| Compound | Case | Method | Remark | Result |
|---|---|---|---|---|
| Ge(111) with one Br bonded to every outermost Ge atom | etch step (*Ge)3GeBr + HCl(g) → (*Ge)2GeBrCl + *GeH (HCl breaking the Ge-Ge back bond), 1.25 nm² cell | r2SCAN+rVV10 | - | ZPE correction to the activation energy from the adsorbed state -0.06 eV; ZPVE correction to the saddle-point energy relative to isolated reactants -0.04 eV; ΔZPE_ads (before reaction) 0.02 eV; zero-point correction to ΔEr, infinitely separated reactants to product 0.05 eV |
| otherwise clean AlSb(110) surface | reaction H2(g) + Cl* → H* + HCl(g) (exchange with a surface group; the molecule's H atom bonds to the surface group's Cl atom, and the rest of the molecule stays on the surface) at a surface Al atom, a neighbouring Sb bears H, 1.61 nm² cell | r2SCAN+rVV10 | - | zero-point-energy correction to the energy barrier from the initial state of the path 0.02 eV; ΔE_ZPE of the TS with respect to the separated reactants 0.08 eV; zero-point vibrational energy (ZPVE) correction to the reaction energy between separated reactants and separated products 0.05 eV |
| adsorbate-free amorphous HfO2 | etch step *HfBr3 + HBr(g) → *HfBr3-Br + H (on 1 O), where Br is shared with Hf and Hf (HBr splitting its H-Br bond; once the site has reacted with 3 HBr), 1.19 nm² cell | r2SCAN+rVV10 | one patch of a glass that a learned potential made; the saddle covers only a later part of the step; the saddle may be that of another motion | zero-point energy (ZPE) contribution to the barrier height, relative to the path's starting point -0.01 eV; ZPVE correction to the saddle-point energy relative to isolated reactants 0.11 eV |
| a-SiO2 surface, F surface density 4.1 nm⁻² | etch step (*O)2SiF2 + CF3(g) → (*O)SiF2• + *OCF3 (CF3• breaking the Si-O back bond, from the O side; once the site has reacted with 1 HF), at a site where one Si atom starts bonded to F at 1.56, F at 1.57, O at 1.60, O at 1.60 Å, 1.45 nm² cell | r2SCAN+rVV10 | one patch of a glass that a learned potential made; one site of one small amorphous model; the surface is metastable, as it has a lower form | ZPE correction to the activation energy from the adsorbed state -0.06 eV |
| monolayer hexagonal BN | reaction H2O → OH* + H* (dissociative adsorption), 1.35 nm² cell | r2SCAN+rVV10 | - | ZPE correction to the activation energy relative to the adsorbed state -0.04 eV; change in zero-point energy from the separated reactants to the transition state -0.01 eV; ΔZPE of adsorption prior to reaction 0.03 eV; ZPE correction to ΔEr, separated reactants → product 0.10 eV |
| Si(111), with one Br on each top Si atom | etch step (*Si)3SiBr + Cl(g) → Si-Cl-Si, with the radical bridging the two atoms whose bond has parted (Cl• breaking the Si-Si back bond), 1.15 nm² cell | r2SCAN+rVV10 | the gas has taken charge in one state, which semilocal DFT tends to put too low; the saddle covers only a later part of the step | ZPE correction to the activation energy from the adsorbed state 0.00 eV |
| Si(001)-(2×1):Cl surface with SB steps of the rebonded type, bare only at the reaction site | reaction H* + H* → H2(g) (recombinative desorption) at two neighbouring rebonded atoms at a step's foot (Si-H and Ge-H), 4.73 nm² cell | r2SCAN+rVV10 | - | zero-point energy difference between transition state and initial state -0.09 eV; ZPE(separated products) − ZPE(initial state) -0.15 eV |
| bare monoclinic ZrO2(001) | etch step *OH + *OH → *O + H2O(g) (H2O forming from OH and a neighbouring OH; once the site has reacted with 2 HF), 1.07 nm² cell | r2SCAN+rVV10 | the initial surface may have a lower form; the surface is metastable, as it has a lower form | zero-point energy change from initial to transition state 0.01 eV; zero-point contribution to the reaction energy, to separated products -0.10 eV |
| β-Si3N4(0001) with 6.0 OH and 6.0 NH per nm² | etch step (*N)Si(OH)3 + H2O(g) → *NH + Si(OH)4(g) (H2O breaking the last Si-N back bond; once the site has reacted with 2 H2O), 1.50 nm² cell | r2SCAN+rVV10 | the reference surface relaxed to a lower form; the surface is metastable, as it has a lower form | zero-point energy correction to the barrier relative to the adsorbed reactant -0.08 eV; ΔE_ZPE of the transition state vs. separated reactants 0.03 eV; zero-point vibrational energy (ZPVE) correction to the pre-reaction adsorption energy 0.11 eV; zero-point contribution to ΔE_rxn from separated reactants to separated products 0.02 eV |
| fluorinated (10-10)-oriented wurtzite ZnO, fluorine areal density 11.9×10¹⁴ cm⁻² | ligand transfer F* + SiBr(CH3)3 → Br* + SiF(CH3)3, which hands Br to a top Zn atom (originally bonded to 4 F and 1 O), 1.34 nm² cell | r2SCAN+rVV10 | the surface is metastable, as it has a lower form | ZPE correction to the activation energy from the adsorbed state -0.02 eV; ZPVE correction to the saddle-point energy relative to isolated reactants -0.01 eV; ΔZPE_ads (before reaction) 0 eV; zero-point vibrational energy correction to the overall reaction energy, separated reactants to separated products 0.01 eV |
| Cl-covered Ru(10-10) (6.5 Cl atoms per nm² on the terrace) | etch step *RuOCl + *Cl → RuOCl2(g) (the Ru is an adatom, and takes Cl from the terrace), 0.92 nm² cell | r2SCAN+rVV10 | r2SCAN+rVV10's magnetism here may be an artefact; the saddle may be that of another motion | ΔZPE‡ -0.03 eV |
| CdF2(111) slab | ligand transfer F* + BCl3 → Cl* + BFCl2, which hands Cl to a top Cd atom (originally bonded to 7 F), 1.50 nm² cell | r2SCAN+rVV10 | the saddle may be that of another motion | ZPE correction to the activation energy from the adsorbed state -0.01 eV; ZPVE correction to the saddle-point energy relative to isolated reactants 0.04 eV |
| hydroxylated MgO(111) slab bearing 13.1 bridging OH per nm² | etch step *Mg + *OH + HF(g) → *Mg-F + H2O(g) (HF turning OH into H2O), 0.91 nm² cell | r2SCAN+rVV10 | the saddle may be that of another motion | zero-point energy correction to the barrier relative to the adsorbed reactant -0.01 eV; ΔE_ZPE of the transition state vs. separated reactants 0.06 eV |
| hydroxylated α-Al2O3(0001) with 15.3 bridging OH per nm² | reaction O-SiHCl2* + H2O → O-SiHCl(OH)* + HCl (co-reactant's ligand exchange; following O-H* + SiHCl3 → O-SiHCl2* + HCl; the grafted Si is bonded to one O of the surface), 1.37 nm² cell | r2SCAN+rVV10 | - | ZPE correction to the activation energy relative to the adsorbed state 0.00 eV; change in zero-point energy from the separated reactants to the transition state 0.09 eV; ΔZPE of adsorption prior to reaction 0.09 eV; change in zero-point energy from isolated reactants to isolated products -0.02 eV |
| otherwise clean AlN(10-10) | reaction C2H5* + H* → C2H6(g) (recombinative desorption) at two top atoms that face each other across a trough (Al-C2H5 and N-H), 1.23 nm² cell | r2SCAN+rVV10 | the saddle covers only part of the step | zero-point correction to the activation barrier (from the start of the path) -0.10 eV |
| W(110) clean surface | reaction WCl5 → WCl4* + Cl* (dissociative adsorption), 1.13 nm² cell | r2SCAN+rVV10 | - | ZPE correction to the activation barrier, relative to the adsorbed state 0.00 eV; ΔE_ZPE of the TS with respect to the separated reactants 0.02 eV; zero-point vibrational energy (ZPVE) correction to the adsorption energy of the reactant before it reacts 0.02 eV; change in the product's energy relative to the separated reactants on including ZPE 0.02 eV |
| GaN(0001), with three Cl for every four top Ga atoms | etch step *GaCl + *N + HF(g) + HF(g) → *GaCl-F + *N-H + HF(g), where F is shared with Ga and Ga (HF splitting its H-F bond over GaCl and N, with a second HF as the proton's relay), at a site where one N atom starts bonded to Ga at 1.93, Ga at 1.94, Ga at 1.95, Ga at 1.98 Å, 1.05 nm² cell | r2SCAN+rVV10 | other bonds change too; the polar slab has an unscreened field; the saddle covers only a later part of the step | ZPE correction to the activation energy from the adsorbed state -0.04 eV; ZPVE correction to the saddle-point energy relative to isolated reactants 0.04 eV |
| H-terminated diamond(100)-(2×1) with one H per dimer atom | etch step H2O2(g) → H2O (near the surface, with no covalent bond to it) + O (on a further C and a further H), with the surface's C-H parted (the first reaction of H2O2 near the C-C back bond of (*C)2(*CH)CH), 1.01 nm² cell | r2SCAN+rVV10 | its electronic state is in doubt | ZPE correction to the activation energy from the adsorbed state -0.10 eV; ZPVE correction to the saddle-point energy relative to isolated reactants -0.07 eV |
| clean strained-Si (001) surface (2×1, +3.0% in-plane strain) | reaction S (adatom) + Si (top layer) → S (top layer) + Si (adatom) (an adatom's exchange into the top layer), 2.51 nm² cell | r2SCAN+rVV10 | a bare dimer is flat rather than buckled in some state; a structure isn't fully relaxed; on this stretched face a flat dimer may be lower | zero-point correction to the activation barrier from an intermediate -0.05 eV |
| rutile-structured GeO2 (110) surface without adsorbates | etch step CH3Cl(g) → CH3 (on 1 O) + Cl (on 1 Ge) (CH3Cl breaking its C-Cl bond), 1.07 nm² cell | r2SCAN+rVV10 | sensitive to the slab's thickness | zero-point energy correction to the barrier relative to the adsorbed reactant -0.06 eV; ΔE_ZPE of the transition state vs. separated reactants -0.02 eV; zero-point vibrational energy (ZPVE) correction to the pre-reaction adsorption energy 0.04 eV; zero-point term in the energy of reaction, referenced to the separated reactants 0.08 eV |
| a-InGaZnO4 (6.9 OH/nm²) | reaction O-H* + SiH2I2 → O-SiH2I* + HI (first ligand exchange), 1.16 nm² cell | r2SCAN+rVV10 | one patch of a glass that a learned potential made; the saddle covers only part of the step | zero-point correction to the activation barrier (from an intermediate) -0.12 eV; change in zero-point energy from the separated reactants to the transition state 0.02 eV |
| otherwise clean InN(10-10) surface | reaction Ga(CH3)2* + H* → GaCH3* + CH4(g) (elimination from an adsorbed fragment; the group's CH3 leaves with the other site's H) at two bonded surface atoms (In-H and N-Ga(CH3)2), 1.61 nm² cell | r2SCAN+rVV10 | a carrier lies partly on the slab's underside; the surface rearranged as it relaxed | zero-point energy difference between transition state and initial state -0.07 eV; ZPE(separated products) − ZPE(initial state) 0.06 eV |
| otherwise clean AlAs(110) surface | reaction AsH2C(CH3)3(g) + CH3* → AsHC(CH3)3* + CH4(g) (exchange with a surface group; the molecule's H atom bonds to the surface group's C atom, and the rest of the molecule stays on the surface) at a surface Al atom, a neighbouring As bears H, 1.36 nm² cell | r2SCAN+rVV10 | - | ZPE correction to the activation barrier, relative to the adsorbed state -0.07 eV; ΔE_ZPE of the TS with respect to the separated reactants -0.05 eV; zero-point vibrational energy (ZPVE) correction to the adsorption energy of the reactant before it reacts 0.02 eV; zero-point vibrational energy (ZPVE) correction to the reaction energy between separated reactants and separated products 0.04 eV |
| hydroxylated β-Ga2O3(010) surface (5.8 terminal OH nm⁻², 5.8 bridging OH nm⁻²) | reaction O-Ga(NMe2)2* + H2O → O-Ga(NMe2)(OH)* + HNMe2 (co-reactant's ligand exchange; following O-H* + Ga(NMe2)3 → O-Ga(NMe2)2* + HNMe2; the grafted Ga is bonded to one O and one OH of the surface), 1.37 nm² cell | r2SCAN+rVV10 | the saddle covers only a later part of the step | ZPE correction to the activation barrier, relative to the adsorbed state -0.07 eV; ΔE_ZPE of the TS with respect to the separated reactants 0.06 eV |
| bare GaP(110) surface | etch step *GaF + HF(g) → *GaF-F + H (on 1 P) (HF splitting its H-F bond; once the site has reacted with 1 HF), 1.25 nm² cell | r2SCAN+rVV10 | - | ZPE correction to the activation energy from the adsorbed state -0.08 eV; ZPVE correction to the saddle-point energy relative to isolated reactants -0.06 eV; ΔZPE_ads (before reaction) 0.02 eV |
| bare InAs(110) surface | reaction WF6 → WF5* + F* (dissociative adsorption), 1.57 nm² cell | r2SCAN+rVV10 | - | ZPE correction to the activation barrier, relative to the adsorbed state -0.02 eV; ΔE_ZPE of the TS with respect to the separated reactants 0.00 eV; zero-point vibrational energy (ZPVE) correction to the adsorption energy of the reactant before it reacts 0.02 eV; change in the product's energy relative to the separated reactants on including ZPE -0.03 eV |
| MgCl2(10-14) slab | ligand transfer Cl* + Zn(C2H5)2 → C2H5* + ZnCl(C2H5), which hands C2H5 to a top Mg atom (originally bonded to 5 Cl), 1.56 nm² cell | r2SCAN+rVV10 | the saddle may be that of another motion | ZPE correction to the activation energy from the adsorbed state -0.03 eV; ZPVE correction to the saddle-point energy relative to isolated reactants -0.03 eV |
| clean GaSb(110) | reaction Al(CH3)3(g) → Al(CH3)2* + CH3* (dissociative adsorption; Al(CH3)2 goes to the Sb atom and CH3 to the Ga atom) at two bonded surface atoms (bare Ga and bare Sb), 1.58 nm² cell | r2SCAN+rVV10 | - | ZPE correction to the activation barrier, relative to the adsorbed state 0.00 eV; ΔE_ZPE of the TS with respect to the separated reactants 0.06 eV; zero-point vibrational energy (ZPVE) correction to the adsorption energy of the reactant before it reacts 0.06 eV; change in the product's energy relative to the separated reactants on including ZPE 0.06 eV |
| otherwise clean InP(111)A-2×2 | reaction H* + H* → H2(g) (recombinative desorption) at two bonded surface atoms (In-H and P-H), 1.80 nm² cell | r2SCAN+rVV10 | - | zero-point energy difference between transition state and initial state -0.10 eV; ZPE(separated products) − ZPE(initial state) -0.11 eV |
| otherwise clean silicon (001) surface with 2×1 periodicity and a single phosphorus atom immediately below the reaction site | reaction SiH2Cl* → SiH2* + Cl* (decomposition of an adsorbed fragment; the group's Cl moves to a surface Si atom that is three or more bonds from its site, and its Si atom bonds to a surface Si atom that is two bonds from its site) at the two atoms of one dimer (Si-SiH2Cl and Si-Cl), 2.36 nm² cell | r2SCAN+rVV10 | the reference surface relaxed to a lower form | zero-point-energy correction to the energy barrier from the initial state of the path -0.01 eV |
| 4H-SiC(000-1) with a single fluorine atom chemisorbed on each first-layer C atom | etch step (*Si)3CF + HF(g) → (*Si)2CHF + *SiF (HF breaking the C-Si back bond), 0.98 nm² cell | r2SCAN+rVV10 | on the hexagonally stacked one of this polytype's two terraces; other bonds change too | zero-point energy correction to the barrier relative to the adsorbed reactant -0.04 eV; ΔE_ZPE of the transition state vs. separated reactants -0.02 eV; zero-point term in the energy of reaction, referenced to the separated reactants 0.06 eV |
| anatase TiO2(001) ALD starting surface with 4.7 terminal hydroxyls (OH) per nm² | reaction O-H* + O-Ti(OMe)3* → (O)2Ti(OMe)2* + MeOH (later ligand exchange; following O-H* + Ti(OMe)4 → O-Ti(OMe)3* + MeOH; the grafted Ti is bonded to one O and one OH of the surface), 1.28 nm² cell | r2SCAN+rVV10 | - | zero-point energy difference between transition state and initial state -0.05 eV |